Calculated properties

Q: What does transition-state theory on rev-vdW-DF2//r2SCAN+rVV10 (no better than guessing on published processes) give for the initial uptake of HfCl4 after the inhibitor trimethylamine (100 Pa; a full layer wherever it stays) on bare Ru(0001) as against amorphous HfO2 with 6.7 × 10¹⁴ OH/cm² (precursor at 10 Pa) (remark: this method missed its lab check on sticking probabilities; first steps on ideal surfaces, not a film's selectivity; one patch of a glass that a learned potential made; this approach missed its lab check on selectivity; uptake on HfO2 may be too high; uptake on Ru(0001) is rough)?
A: The log10 of the uptake rate ratio of Ru(0001) to HfO2 at 150 °C is -3.7 and the log10 of the uptake rate ratio of Ru(0001) to HfO2 at 250 °C is -3.9.